First-principles data

Compound; Symmetry; Functional; Bulk modulus B [GPa]
Pd20In4B3; P-3m1; DFT (r2SCAN); 167